Formula; Case; Functional; Remark; Result
methyl-terminated amorphous SiO₂ with residual OH (2.8 Si-CH₃ and 1.4 OH per nm²), a model of SiOCH; "tricarbonyl(trimethylenemethane)ruthenium adsorbed on a full inhibitor layer of (dimethylamino)dimethyl(3,3,3-trifluoropropyl)silane (bound by SiMe2(C2H4CF3)(NMe2) + H* → SiC5H10F3* + C2H7N; 0.7 per nm²), 1.45 nm² supercell"; transition-state theory on ωB97M-V//r2SCAN+rVV10; "not checked against measurements; one patch of a glass that a learned potential made; the slab may have a lower form; with estimated vibrations"; "Arrhenius activation energy for molecular desorption (250 °C) 0.52 eV; log10 of the rate coefficient for molecular desorption in s⁻¹ at 150 °C 11.3; log10 of the rate coefficient for molecular desorption in s⁻¹ at 250 °C 12.5"
clean Cu(111); "tetraisopropoxohafnium adsorbed on a full inhibitor layer of acetylacetone (enol) (bound by Hacac → C5H7O2* + ½ H2; 2.7 per nm²), less one molecule per cell,, 1.48 nm² supercell"; transition-state theory on r2SCAN+rVV10; "not checked against measurements; with estimated vibrations"; "Arrhenius activation energy for molecular desorption (250 °C) 1.11 eV; base-10 logarithm of the Arrhenius A factor for non-dissociative desorption in s⁻¹ at 250 °C 21.0; log10 of the rate coefficient for molecular desorption in s⁻¹ at 150 °C 7.8; log10 of the rate coefficient for molecular desorption in s⁻¹ at 250 °C 10.4; log10 of the rate coefficient for molecular desorption in s⁻¹ at 350 °C 12.1"
hydroxylated monoclinic ZrO2(-111), with 4.5 bridging OH per nm²; "tricarbonyl(trimethylenemethane)ruthenium adsorbed on a full inhibitor layer of acetylacetone (enol) (bound by Hacac + OH* → C5H7O2* + H2O; 3.0 per nm²), less one molecule per cell,, 1.33 nm² cell"; transition-state theory on ωB97M-V//r2SCAN+rVV10; "not checked against measurements; the reference layer relaxed to a lower form; with estimated vibrations"; "Arrhenius activation energy for molecular desorption (250 °C) 0.57 eV; log10 of the rate coefficient for molecular desorption in s⁻¹ at 150 °C 10.8; log10 of the rate coefficient for molecular desorption in s⁻¹ at 250 °C 12.1; log10 of the rate coefficient for molecular desorption in s⁻¹ at 350 °C 13.0"
amorphous HfO₂ surface with an OH density of 6.7 nm⁻²; hexafluoroacetylacetone (enol) adsorbed, 1.19 nm² supercell; transition-state theory on rev-vdW-DF2//r2SCAN+rVV10; "not checked against measurements; one patch of a glass that a learned potential made"; "Arrhenius activation energy for molecular desorption (250 °C) 0.78 eV; log10 of the rate coefficient for molecular desorption in s⁻¹ at 150 °C 8.8; log10 of the rate coefficient for molecular desorption in s⁻¹ at 250 °C 10.6; log10 of the rate coefficient for molecular desorption in s⁻¹ at 350 °C 11.7; log10 of the rate coefficient for molecular desorption in s⁻¹ at 450 °C 12.6"
a-Si₃N₄ surface bearing 4.3 NH₂ groups and 4.3 NH groups per nm²; "MoCl5 adsorbed on a full inhibitor layer of benzoic acid (bound by PhCOOH + NH2* → C7H5O2* + NH3; 4.3 per nm²), less one molecule per cell,, 1.16 nm² supercell"; transition-state theory on HSE06-D3(BJ)//r2SCAN+rVV10; "not checked against measurements; its electronic state is in doubt; one patch of a glass that a learned potential made; the slab has a lower form; with estimated vibrations"; "Arrhenius activation energy for molecular desorption (400 °C) 0.52 eV; log10 of the rate coefficient for molecular desorption in s⁻¹ at 250 °C 11.5; log10 of the rate coefficient for molecular desorption in s⁻¹ at 400 °C 12.7"
bare (100) face of TiN; "MoO2Cl2 adsorbed on a full inhibitor layer of butylphosphonic acid (bound by BuPO3H2 → PC4H10O3* + ½ H2; 5.6 per nm²), less one molecule per cell,, 1.78 nm² supercell"; transition-state theory on optB88-vdW//r2SCAN+rVV10; "not checked against measurements; the adsorbed precursor is ionized, so this holds only at about one per cell; with estimated vibrations"; "Arrhenius activation energy for molecular desorption (400 °C) 0.72 eV; log10 of the rate coefficient for molecular desorption in s⁻¹ at 250 °C 9.4; log10 of the rate coefficient for molecular desorption in s⁻¹ at 400 °C 11.0; log10 of the rate coefficient for molecular desorption in s⁻¹ at 550 °C 12.0"
clean W(110); "MoO2Cl2 adsorbed on a full inhibitor layer of acetylacetone (enol) (bound by Hacac → C5H7O2* + ½ H2; 2.7 per nm²), less one molecule per cell,, 1.48 nm² supercell"; transition-state theory on optB88-vdW//r2SCAN+rVV10; "not checked against measurements; its electronic state is in doubt; with estimated vibrations"; "Arrhenius activation energy for molecular desorption (400 °C) 4.83 eV; log10 of the rate coefficient for molecular desorption in s⁻¹ at 250 °C -28.6; log10 of the rate coefficient for molecular desorption in s⁻¹ at 400 °C -18.1; log10 of the rate coefficient for molecular desorption in s⁻¹ at 550 °C -11.6"
AlN(0001) fully covered by NH₂ and NH₃ in a 3:1 ratio, one per top Al site; (ethylcyclopentadienyl)(pyrrolyl)ruthenium adsorbed, 1.00 nm² supercell; transition-state theory on r2SCAN+rVV10; "not checked against measurements; the polar slab has an unscreened field"; "Arrhenius activation energy for molecular desorption (250 °C) 0.69 eV; base-10 logarithm of the Arrhenius A factor for non-dissociative desorption in s⁻¹ at 250 °C 17.8; log10 of the rate coefficient for molecular desorption in s⁻¹ at 150 °C 9.5; log10 of the rate coefficient for molecular desorption in s⁻¹ at 250 °C 11.1; log10 of the rate coefficient for molecular desorption in s⁻¹ at 350 °C 12.2; log10 of the rate coefficient for molecular desorption in s⁻¹ at 450 °C 12.9"
bare WC(0001), ending in W; MoCl5 adsorbed, 0.88 nm² cell; transition-state theory on r2SCAN+rVV10; "not checked against measurements; a lower, reacted state exists; the adsorbed molecule has a nearly broken bond"; "Arrhenius activation energy for molecular desorption (250 °C) 6.37 eV; base-10 logarithm of the Arrhenius A factor for non-dissociative desorption in s⁻¹ at 250 °C 18.8; log10 of the rate coefficient for molecular desorption in s⁻¹ at 150 °C -57.1; log10 of the rate coefficient for molecular desorption in s⁻¹ at 250 °C -42.5; log10 of the rate coefficient for molecular desorption in s⁻¹ at 350 °C -32.7; log10 of the rate coefficient for molecular desorption in s⁻¹ at 450 °C -25.6"
amorphous Al₂O₃ surface with an OH density of 7.2 nm⁻²; "isopropoxodimethylaluminium adsorbed on a full inhibitor layer of acetylacetone (enol) (bound by Hacac + OH* → C5H7O2* + H2O; 3.6 per nm²), less one molecule per cell,, 1.11 nm² supercell"; transition-state theory on optB88-vdW//r2SCAN+rVV10; "not checked against measurements; a better pose may have been missed; one patch of a glass that a learned potential made; the slab has a lower form; with estimated vibrations"; "Arrhenius activation energy for molecular desorption (250 °C) 1.28 eV; log10 of the rate coefficient for molecular desorption in s⁻¹ at 150 °C 5.3; log10 of the rate coefficient for molecular desorption in s⁻¹ at 250 °C 8.3; log10 of the rate coefficient for molecular desorption in s⁻¹ at 350 °C 10.2"
clean Ru(0001); acetylacetone (enol) adsorbed, 1.01 nm² supercell; transition-state theory on optB88-vdW//r2SCAN+rVV10; not checked against measurements; "Arrhenius activation energy for molecular desorption (250 °C) 1.55 eV; log10 of the rate coefficient for molecular desorption in s⁻¹ at 150 °C 1.5; log10 of the rate coefficient for molecular desorption in s⁻¹ at 250 °C 5.1; log10 of the rate coefficient for molecular desorption in s⁻¹ at 350 °C 7.5; log10 of the rate coefficient for molecular desorption in s⁻¹ at 450 °C 9.2"
bare Mo(110); "MoCl5 adsorbed on a full inhibitor layer of C6H6 (bound by C6H6 → C6H5* + ½ H2; 2.6 per nm²), less one molecule per cell,, 1.54 nm² cell"; transition-state theory on r2SCAN+rVV10; "not checked against measurements; with estimated vibrations"; "Arrhenius activation energy for molecular desorption (400 °C) 6.44 eV; base-10 logarithm of the Arrhenius A factor for non-dissociative desorption in s⁻¹ at 400 °C 18.1; log10 of the rate coefficient for molecular desorption in s⁻¹ at 250 °C -44.0; log10 of the rate coefficient for molecular desorption in s⁻¹ at 400 °C -30.2; log10 of the rate coefficient for molecular desorption in s⁻¹ at 550 °C -21.4"
Cu₂O(100) model of the Cu native oxide, with 5.6 bridging OH sites per nm²; "H2O adsorbed on a full inhibitor layer of butanethiol (bound by BuSH + OH* → C4H9S* + H2O; 5.6 per nm²), 1.43 nm² supercell"; transition-state theory on ωB97M-V//r2SCAN+rVV10; r2SCAN+rVV10 missed its lab check on layers' densities and losses; "Arrhenius activation energy for molecular desorption (250 °C) 0.03 eV; log10 of the rate coefficient for molecular desorption in s⁻¹ at 150 °C 12.7; log10 of the rate coefficient for molecular desorption in s⁻¹ at 250 °C 12.8; log10 of the rate coefficient for molecular desorption in s⁻¹ at 350 °C 12.8; log10 of the rate coefficient for molecular desorption in s⁻¹ at 450 °C 12.8"
amorphous TiO₂ surface with an OH density of 4.1 nm⁻²; "tetrakis(dimethylamido)hafnium adsorbed on a full inhibitor layer of butylphosphonic acid (bound by BuPO3H2 + OH* → PC4H10O3* + H2O; 3.4 per nm²), 1.46 nm² supercell"; transition-state theory on r2SCAN+rVV10; "not checked against measurements; one patch of a glass that a learned potential made; with estimated vibrations"; "Arrhenius activation energy for molecular desorption (250 °C) 0.90 eV; base-10 logarithm of the Arrhenius A factor for non-dissociative desorption in s⁻¹ at 250 °C 19.1; log10 of the rate coefficient for molecular desorption in s⁻¹ at 150 °C 8.4; log10 of the rate coefficient for molecular desorption in s⁻¹ at 250 °C 10.4; log10 of the rate coefficient for molecular desorption in s⁻¹ at 350 °C 11.8"